DFT results

## HfO2/In-terminated InP(001), O atom (bonded to 3 Hf at 2.13 to 2.20 Å and 1 In at 2.27 Å; 2.3 Å into the amorphous HfO2 from the interface) in a stack
DFT-HSE06 results
remark: one small model of the interface
IAO partial charge on O in the ground state: -0.79 e